{"formula": "2H-WSe2", "sg": "P63/mmc", "case": "substitutional Pt on the W site (Pt_W)", "xc": "r2SCAN+rVV10", "d_min(Pt–Se), q = +1 [angstrom]": 2.44, "magnitude of the Pt displacement from its lattice site for defect charge +1 [angstrom]": 0.59, "d_min(Pt–Se), q = -2 [angstrom]": 2.42, "magnitude of the Pt displacement from its lattice site for defect charge -2 [angstrom]": 0.72}